Simulation summary

Crystal	Symmetry	System	Theory	Remark	Energy of formation [eV]
LiRh4GaO8 (lithium rhodium gallium oxide)	No. 216	neutral gallium antisite on the rhodium site, 56-atom cell, from the pure elements	HSE06	doubtful: it includes the strain energy of another functional's geometry	-2.62
Zr2Hf2S5Se3	No. 156	neutral lithium at an interstitial site, 36-atom cell, from the pure elements	r2SCAN+D3(BJ)	-	-1.76
Ni4Zr3Sb2As2	No. 42	neutral arsenic vacancy, 33-atom cell, from the pure elements	HSE06	doubtful: it includes the strain energy of another functional's geometry	5.31
CaMgLa2	P4mm	neutral O interstitial, 32-atom cell, from the pure elements	PBEsol	-	-5.49
Mo4S7Te	No. 8	neutral molybdenum vacancy (site 2 of 4), 24-atom cell, from the pure elements	PET-OMat-S+D3(BJ) (machine-learned potential)	-	5.62
Mg3VRh4	P4/mmm	neutral Mg vacancy (8-fold site), 32-atom cell, from the pure elements	r2SCAN	-	3.40
CaMnNiP2 (calcium manganese nickel phosphide)	No. 119	neutral calcium vacancy, 25-atom cell, from the pure elements	PBEsol	-	2.89
intermetallic Sr3YIr8	No. 8	neutral iridium vacancy (site 3 of 4), 36-atom cell, from the pure elements	PET-MAD-S 1.6 (machine-learned potential)	-	1.72
Sc2Zr2BiAs (scandium zirconium bismuth arsenide)	No. 107	neutral bismuth vacancy, 30-atom cell, from the pure elements	PBEsol	-	3.53
HfZrC (hafnium zirconium carbide)	No. 156	neutral zirconium vacancy, 27-atom cell, from the pure elements	mBEEF	doubtful: it includes the strain energy of another functional's geometry	4.49
Nb2W2S5Te3	P3m1	neutral Te-on-S antisite (site 5 of 5), 36-atom cell, from the pure elements	r2SCAN+D3(BJ)	-	1.06
TiTaC (titanium tantalum carbide)	No. 156	neutral carbon vacancy, 27-atom cell, from the pure elements	r2SCAN	-	2.62
NiZnAs (nickel zinc arsenide)	No. 216	neutral nickel antisite on the arsenic site, 24-atom cell, from the pure elements	MACE-MPA-0 (machine-learned potential)	-	1.31
intermetallic Nb3Mo3AgAl	No. 146	neutral silver antisite on the molybdenum site, 32-atom cell, from the pure elements	HSE06	doubtful: it includes the strain energy of another functional's geometry	0.40
Zr3TiNb3N8 (zirconium titanium niobium nitride)	No. 166	neutral zirconium vacancy, 30-atom cell, from the pure elements	PBEsol	-	4.06
Sn3Si5 (tin silicide)	No. 6	neutral silicon vacancy (site 5 of 5), 32-atom cell, Sn-rich	PBEsol	-	2.42
CaZrCu2	P4/mmm	neutral Cu vacancy, 32-atom cell, from the pure elements	r2SCAN	-	0.96
Sc4GaAl2N7 (scandium gallium aluminum nitride)	No. 8	neutral scandium vacancy (site 1 of 4), 28-atom cell, from the pure elements	r2SCAN+rVV10	-	10.20
intermetallic TaNbCo5Ni	No. 123	neutral nickel vacancy, 32-atom cell, from the pure elements	HSE06	doubtful: it includes the strain energy of another functional's geometry	2.20
La2PdSb2 (lanthanum palladium antimonide)	No. 186	neutral lanthanum vacancy (site 1 of 2), 40-atom cell, from the pure elements	PET-OMAD-S (machine-learned potential)	-	3.24
Sn3Ge2 (tin germanide)	No. 119	neutral tin vacancy (site 1 of 3), 30-atom cell, Sn-rich	r2SCAN	-	2.16
intermetallic Y2Cu3Zn4Al	No. 115	neutral aluminum antisite on the yttrium site, 40-atom cell, from the pure elements	PET-OMat-S (machine-learned potential)	-	2.03
HfTeSe4	No. 12	neutral tellurium vacancy, 36-atom cell, from the pure elements	PBEsol	doubtful: it includes the strain energy of another functional's geometry	1.44
intermetallic LaYOs4	No. 216	neutral yttrium vacancy, 48-atom cell, from the pure elements	r2SCAN+SOC	doubtful: it includes the strain energy of another functional's geometry	4.02